r2SCAN+rVV10 gives BaCaMgP2 [Cmc21] (at 300 K) a median mean free path of heat-carrying phonons of 35 nm, a median phonon group velocity (heat-carrying modes) of 2.5 km s⁻¹ and a median lifetime of the phonons responsible for heat conduction of 13 ps.

r2SCAN+rVV10 gives MgCdSeS [P3m1] a single-axis rms displacement u_rms (Mg, 0 K) of 0.061 Å, a single-axis rms displacement u_rms (Cd, 0 K) of 0.047 Å, a single-axis rms displacement u_rms (Se, 0 K) of 0.046 Å and a single-axis rms displacement u_rms (S, 0 K) of 0.055 Å.

DFT (r2SCAN) gives NaYCO3F2 [Pnma] a Na rms displacement from equilibrium along a, ⟨u_a²⟩^(1/2), at 298 K of 0.112 Å, a u_rms(Na) along b at 298 K of 0.170 Å, a root-mean-square displacement of sodium along the c axis at 298 K of 0.098 Å, an Y rms displacement from equilibrium along a, ⟨u_a²⟩^(1/2), at 298 K of 0.070 Å, a u_rms(Y) along b at 298 K of 0.080 Å and a root-mean-square displacement of yttrium along the c axis at 298 K of 0.075 Å.

r2SCAN + SOC predicts that electrons in the conduction band of Cu2GeSe3 (copper germanium selenide) [Cc] (remark: The undoped crystal's own electrons and holes change the coefficient by 10 μV/K or more up to 10¹⁸ per cm³ at 300 K, up to 10²⁰ at 600 K and up to 10²⁰ at 900 K, and the second set's often at heavier doping and lower temperature too. Those values hang on the gap, and on giving electrons and holes the same relaxation time. r2SCAN usually makes a gap too narrow. HSE06 gives these bands a gap of 0.42 eV) has a peak relaxation-time-normalized power factor at 300 K with S at least 100 μV K⁻¹ in absolute value of 5.3 ×10¹⁰ W/(m K² s).

r2SCAN+U and HSE06 gives CrSrF4 [I4/mcm] a position of the strongest infrared absorption band of 467 cm^-1, an intensity of the strongest IR band of 363 km/mol, an infrared intensity sum of 1339 km/mol and an ω_LO,max of 570 cm^-1.

r2SCAN+rVV10 predicts that CsEuCl3 (cesium europium chloride) [Pm-3m] (remark: without LO-TO splitting) has an ω_max(Γ) of 245 cm^-1.

DFT (r2SCAN) gives BeZn3S4 [R3m] a max. thickness-shear k² of 0.1 %, a thin-film piezo coefficient e31f (max.) of 0.09 C m⁻² and a (e_31,f²/ε)_max of 0.11 GPa.

r2SCAN+U gives Ruddlesden-Popper Fe2Sr3O6 a root-mean-square displacement of strontium along the c axis at 298 K of 0.072 Å, a u_rms,⊥c(Sr, 298 K) of 0.081 Å, a root-mean-square displacement of iron along the c axis at 298 K of 0.067 Å, a u_rms,⊥c(Fe, 298 K) of 0.064 Å, a root-mean-square displacement of oxygen along the c axis at 298 K of 0.093 Å and a u_rms,⊥c(O, 298 K) of 0.090 Å.